Simulation summary

PBEsol predicts that Ba2LaTaO6 (space group C2/m) (-1% biaxial strain in the (001) plane) has a volume of 15.8 Å3/atom.
PBE gives GaAlNAs (space group Pmc2₁) a length of lattice vector a of 3.567 angstrom, a unit cell dimension b of 6.263 angstrom, a lattice parameter c of 5.878 angstrom, a calculated density of 4.695 g/cc and a mean nearest-neighbor separation of 2.099 angstrom.
PET-OMAD-S (machine-learned potential) gives RuVO₄ (space group Cmmm) ((001) biaxial strain, ε = -1.5%) a strain energy Es of 7.151 meV/atom and a half-trace of the in-plane stress tensor (compression negative) of -7.688 GPa.
rev-vdW-DF2 predicts that ReMoTe₄ (space group P6̄m2) (remark: doubtful) has a heat of formation of -0.01 eV atom⁻¹.
PET-OMat-S (machine-learned potential) gives TaNb₃N₄ (space group C2) (C2 chemical order, 50% hetero-pairs) a volume of 11.1 Å3/atom.
PBEsol predicts that an ultrathin sheet of CdTeMoO₆ has an E_vac − E_VBM of 8.02 eV.
PBE gives Heusler LiAg₂In (remark: without LO-TO splitting) a highest Γ-point phonon frequency of 269 1/cm.
PET-OMAD-S (machine-learned potential) gives zinc blende molybdenum mononitride (remark: doubtful: it includes the strain energy of another functional's geometry) a ΔE relative to P63mc of 411.7 meV/atom.
rev-vdW-DF2 predicts that Ge₂SSe (space group Pmn2₁) ((010) biaxial strain, ε = +0.8%) has a longest S bond length in the first coordination shell of 2.502 angstrom and an ε⊥ (normal to the (010) plane) of -0.369 %.
TPSS predicts that rock-salt HfC (space group Fm-3m) (-2% uniaxial strain along [001]) has a density of states N(E) averaged over approximately EF ± 0.2 eV of 0.139 states/eV per atom, a strain energy Es of 8.556 meV/atom and a stress along the uniaxial loading direction (positive for tension) of -11.09 GPa.
PBE predicts that Cd₂Sn₂SeTe₃ (space group P4/mmm) has a volume of 29.5 Å3/atom.
PBE+U predicts that BaSr₂MnO₅ (space group I4/mcm) has a magnetization M of 0.00 μB/atom.
SevenNet-0 (machine-learned potential) predicts that In₃Ag₅O₄ (space group C2/m) has a volume of 19.2 Å3/atom.
LDA predicts that W₂MoSi₆ (space group C222) ((010) biaxial strain, ε = -3.6%) has a volume of 12.5 Å3/atom.
PBEsol gives ScVSi₂ (space group Pmma) a theoretical energy gap of 0.00 eV.
PBE predicts that an ultrathin sheet of MoSSe (uniaxial strain εyy = -1.5%, y in-plane and ⊥ shortest lattice vector) (remark: doubtful) has an E_vac − E_VBM of 5.99 eV.